{"formula": "VSi2", "sg": "P6222", "case": "C migration by the interstitial mechanism, at the highest saddle for diffusion within the (001) plane, C next to 2 Si and 2 V", "xc": "r²SCAN", "closest C-Si contact [Å]": 1.81, "closest C-V contact [Å]": 1.82, "distance from C to the nearest ideal Si lattice site [Å]": 1.44, "site-to-site distance d for the C jump [Å]": 1.30}